Formula & Space group & Case & Method & Remark & Result \\
\hline
nickel monosilicide & Pnma & nickel–silicon divacancy & DFT (PBEsol) & the same calculation in r2SCAN missed its lab check on diffusion in compounds; the path runs obliquely to this direction & a-axis diffusion barrier 1.02 eV; activation energy for diffusion along a (formation + migration), stoichiometric crystal at 300 °C 3.60 eV \\
interstitial hydrogen near the Al2O3/Ge(001) heterointerface & - & 4.6 Å into the amorphous Al2O3 from interface 1, the upper (001) face of Ge against Al2O3, bonded to 1 O at charge +1, bonded to 2 Al at charge -1 & TASK & one site in one model; shallow levels aren't counted; includes a wider rearrangement of the stack & Fermi-level-independent charge state within the band gap of Ge 1 e \\
the aqueous equilibrium [Rh(H2O)6]³⁺ + C2H7NO ⇌ [Rh(C2H7NO)(H2O)4]³⁺ + 2 H2O & - & ligand, in any protonation state: ethanolamine & ωB97M-V/C-PCM//B3LYP-D4 with no outer waters & the same calculation in ωB97M-V/SMD missed its lab check; a structure keeps a stray imaginary mode & lg K for complex formation at 25 °C 22.4 \\
amorphous In-Zn oxide (In:Zn = 2:1) & - & hydroxyl's O at interstitial H (charge +1) & DFT (r2SCAN) & such values missed their lab check; a learned potential made the glass; some sites aren't minima in HSE06; some sites include a lasting rearrangement of the glass & average absolute ¹⁷O quadrupole coupling constant C_Q for 32 sites 5.23 MHz; minimum magnitude of the ¹⁷O quadrupolar coupling constant C_Q over 32 sites 3.03 MHz; largest absolute ¹⁷O NQCC (C_Q) of 32 oxygen sites 7.23 MHz; SD (1σ) of abs(C_Q) for ¹⁷O over 32 sites 0.95 MHz; mean magnitude of the nuclear quadrupole coupling constant C_Q of ¹⁷O over the 5 sites bonded to 2 In 5.21 MHz; mean magnitude of the ¹⁷O quadrupolar coupling constant C_Q over the 10 sites coordinated by 2 In and 1 Zn 4.90 MHz \\
clean m-ZrO2(-111) & - & surface O atom (bonded to H and 2 Zr; 0.1 Å above the adsorbate-free surface's top heavy atom) beside reacted EtCOOH (split into C3H5O2 (on Zr) and H (on O)), at a coverage of 0.75/nm² & r2SCAN ΔSCF on r2SCAN+rVV10 geometries & its lab check passed, but had no case like this; other products may be lower & binding energy E_b of the oxygen 1s level with respect to the vacuum level of the surface without adsorbates (calibrated to one measured line) 536.87 eV; O 1s chemical shift referenced to the substrate's own O 1s line 1.73 eV; initial-state contribution to the substrate-referenced oxygen 1s binding-energy shift 0.46 eV; final-state term of ΔE_B(O 1s) relative to the substrate peak 1.27 eV \\
sapphire (alumina) & - & Al-site As (AsAl), total magnetization (μB): 0 for q = -2, 1 for q = -3 & DD-r2SCAN + one-dimensional multiphonon theory with HSE06 coupling & one charge is never the lowest (negative U); the carrier changes its orbital on the way; from an extrapolated curve; such values missed their lab check badly, and real capture can be far faster & direct multiphonon electron capture cross-section at 300 K, charge state -2 1.2e-20 cm² \\
homogeneous gas-phase abstraction Ru(C4H6)(C6H5C2H5) + Br → Ru(cyclo[C(CHCH3)CHCHCHCHCH])(CH2CHCHCH2) + HBr & - & PhEt: ethylbenzene & PBE0-D3(BJ)//ωB97X-D3(BJ) & the same calculation in ωB97M-V missed its lab check on transition metals' reaction enthalpies & ΔH_rxn at 298 K 0.3 kJ mol⁻¹ \\
4H-SiC & P63mc & vacancy of Si next to interstitial O, on the quasi-cubic site of Si, net spin 1 μB at charge -1 and 0 μB at charge -2, in a metastable form at charge -1 & hybrid DFT (HSE06) & the same atoms are lower as another defect; such energies were too low in their lab check & vertical PL energy, conduction band electron captured by the defect at q = -1 0.16 eV; vertical optical transition energy for electron ionization at q = -2 0.95 eV; vertical luminescence energy for valence-band hole capture, initial defect charge -2 2.19 eV; vertical photoionization energy for hole emission from charge state -1 2.98 eV \\
[Ce(H3SiO4)(OH)(H2O)6]²⁺(aq) & - & square antiprismatic, singlet, ligand bound by 1 O, protonated at O ×3; ligand, in any protonation state: silicate & B3LYP-D4/C-PCM with 12 explicit outer waters & - & average Ce–O bond distance to the ligand 2.154 Å; ⟨r(Ce–O_OH)⟩ 2.085 Å; average Ce–OH₂ bond length 2.551 Å; H-bond count with outer waters (solute as donor) 13; number of HOH···solute hydrogen bonds from the outer waters 3 \\
gaseous Te(NH2)(NEt2) & - & name: amido(diethylamido)tellurium & binary-encounter-Bethe (BEB) theory on Hartree-Fock orbitals with an ωB97M-V threshold & not checked against measurements & total electron ionization cross section at 50 eV 19.2 Å²; total electron ionization cross section at 70 eV 20.1 Å²; total electron ionization cross section at 100 eV 19.4 Å²; total electron ionization cross section at 200 eV 15.2 Å²; total electron ionization cross section at 500 eV 8.80 Å²; total electron ionization cross section at 1000 eV 5.31 Å² \\
lone Mn ad-atom on Au(100) & - & - & transition-state theory on RPBE with r2SCAN+rVV10's prefactor & the same calculation in r2SCAN+rVV10 missed its lab check on barriers; the prefactor is assumed, and may be tenfold off & per-path rate constant for adatom exchange with a surface atom at 25 °C 1.3e+11 s⁻¹ \\
transition state 2 of the Si(OH)3-OSiH3 + OH⁻ reaction in aqueous solution (Si–O scission, cluster model of SiO2) & - & 6 further explicit waters, etchant at 1 mol/L, associative path; at this point: Si-O breaks & ωB97M-V/SMD//B3LYP-D4 & - & Si-O WBO (bond to leaving group) 0.25; q_IAO(central Si) 1.88 e; IAO charge on the leaving O -1.03 e \\